Within HSE06, Cs<sub>2</sub>NbO<sub>2</sub>N in Pnma is found to have a calculated least direct gap of 3.70 eV.